We ran HSE06 on r²SCAN geometries on an O atom (bonded to 1 In, 1 Ga and 1 Zn; 3.32 Å from the defect) at an O vacancy (charge 0; the missing O was bonded to 2 In and 1 Zn; nearest metals Zn at 1.7 Å, In at 1.8 Å, In at 2.3 Å, Ga at 3.2 Å and Ga at 3.2 Å) in InGaZnO4 (amorphous, quench rate = 270 K/ps) (remark: such values missed their lab check; a learned potential made the glass) and found that its ¹⁷O QCC (C_Q) is 4.72 MHz.
We ran HSE06 on r²SCAN geometries on an O atom (bonded to 1 Ga and 2 Zn; 2.64 Å from the defect) at interstitial H (charge +1; as a hydroxyl; nearest metals Zn at 2.4 Å, Zn at 2.5 Å, Zn at 2.7 Å, Ga at 2.9 Å and In at 2.9 Å) in amorphous oxide with a metal composition of In:Ga:Zn = 1:3:6 (remark: such values missed their lab check; a learned potential made the glass; the sign means little, as η is near 1) and found that its ¹⁷O QCC (C_Q) is 3.14 MHz.
When an O atom (bonded to 4 Ga at 1.85 to 2.06 Å) in amorphous Ga2O3 (defect-free, quenched sample 3) is calculated with HSE06 on r²SCAN geometries (remark: such values missed their lab check; a learned potential made the glass), the ¹⁷O QCC (C_Q) is 3.23 MHz.
We ran r2SCAN on an O atom (bonded to 3 In and 1 Ga; 3.51 Å from the defect) at an O vacancy holding one H (charge +1; as H on metal; the missing O was bonded to 1 In and 2 Ga; nearest metals Ga at 2.1 Å, Ga at 2.5 Å, In at 3.1 Å, Ga at 3.2 Å and Ga at 3.6 Å) in a-InGaO (In:Ga = 2:1) (remark: such values missed their lab check; a learned potential made the glass) and found that its ¹⁷O QCC (C_Q) is 3.27 MHz and its asymmetry parameter η of the electric field gradient tensor is 0.60.
When an O atom (bonded to 1 Ga and 3 Zn; 3.65 Å from the defect) at an O vacancy holding two H (charge +2; as one H on metal and a hydroxyl; the missing O was bonded to 2 In and 2 Zn; nearest metals In at 2.0 Å, Zn at 2.5 Å, In at 2.8 Å, Zn at 3.1 Å and Zn at 3.5 Å) in amorphous In-Ga-Zn oxide (In:Ga:Zn = 1:1:2) is calculated with r2SCAN (remark: such values missed their lab check; a learned potential made the glass), the ¹⁷O QCC (C_Q) is -3.63 MHz and the asymmetry parameter η of the electric field gradient tensor is 0.39.
When an O atom (bonded to 4 In; 2.66 Å from the defect) at an O vacancy holding one H (charge -1; as H on metal; the missing O was bonded to 3 In; nearest metals In at 1.8 Å, In at 1.9 Å, In at 2.1 Å, Ga at 3.5 Å and In at 3.7 Å) in amorphous oxide with a metal composition of In:Ga:Zn = 3:1:1 is calculated with HSE06 on r²SCAN geometries (remark: such values missed their lab check; a learned potential made the glass; it may ionize in a larger cell; metals trap two of the electrons, and in HSE06 such forms are almost never as stable as charge +1), the ¹⁷O QCC (C_Q) is -3.52 MHz.
When an O atom (bonded to 2 In and 1 Ga; to 2 In and 2 Ga without the defect; 2.51 Å from the defect) at an O vacancy holding one H (charge -1; as H on metal; the missing O was bonded to 2 In and 1 Ga; nearest metals In at 1.7 Å, In at 1.8 Å, In at 2.1 Å, In at 3.0 Å and In at 3.6 Å) in amorphous oxide with a metal composition of In:Ga:Zn = 4:1:1 is calculated with LAK on r²SCAN geometries (remark: such values missed their lab check; a learned potential made the glass; it may ionize in a larger cell; metals trap two of the electrons, and in HSE06 such forms are almost never as stable as charge +1), the ¹⁷O QCC (C_Q) is 4.27 MHz.
We ran r2SCAN on an O atom (bonded to 2 Ga and 1 Zn at 1.82 to 2.00 Å) (the lower in coupling of 2 such) in amorphous In-Ga-Zn oxide (In:Ga:Zn = 1:3:2) (defect-free, quenched sample 7) (remark: such values missed their lab check; a learned potential made the glass) and found that its ¹⁷O QCC (C_Q) is 5.43 MHz and its asymmetry parameter η of the electric field gradient tensor is 0.35.
We ran r2SCAN on an O atom (bonded to 1 In and 3 Zn; 3.05 Å from the defect) at interstitial H (charge +1; as a hydroxyl; nearest metals Zn at 2.5 Å, Zn at 2.5 Å, In at 2.7 Å, In at 2.9 Å and Zn at 3.1 Å) in a-InZnO (In:Zn = 1:2) (remark: such values missed their lab check; a learned potential made the glass; includes a lasting rearrangement of the glass) and found that its ¹⁷O QCC (C_Q) is -2.55 MHz and its asymmetry parameter η of the electric field gradient tensor is 0.59.
We ran HSE06 on r²SCAN geometries on an O atom (bonded to 1 In, 1 Ga and 1 Zn; 3.12 Å from the defect) at interstitial H (charge -1; as H on metal; nearest metals Zn at 1.7 Å, In at 2.0 Å, In at 2.6 Å, Zn at 3.0 Å and Ga at 3.1 Å) in amorphous oxide with a metal composition of In:Ga:Zn = 1:2:1 (remark: such values missed their lab check; a learned potential made the glass; usually not the lowest form at this charge) and found that its ¹⁷O QCC (C_Q) is 3.97 MHz.
We ran r2SCAN on an O atom (bonded to 2 In and 2 Zn at 2.02 to 2.20 Å) (the higher in coupling of 2 such) in a-InZnO (In:Zn = 1:1) (sample 1, generated by quenching, no defect introduced) (remark: such values missed their lab check; a learned potential made the glass) and found that its ¹⁷O QCC (C_Q) is -2.25 MHz and its asymmetry parameter η of the electric field gradient tensor is 0.66.
We ran r²SCAN with semicore states on an O atom (bonded to 4 Zn at 1.91 to 2.07 Å) in a-GaZnO (Ga:Zn = 1:2) (sample 1, generated by quenching, no defect introduced) (remark: such values missed their lab check; a learned potential made the glass) and found that its ¹⁷O QCC (C_Q) is 2.29 MHz.